{"compound": "Mo5W2Nb", "space_group": "I4/mmm, #139", "method": "r2SCAN+SOC", "density of states within about 0.4 eV of the Fermi energy [states/eV per atom]": 0.463}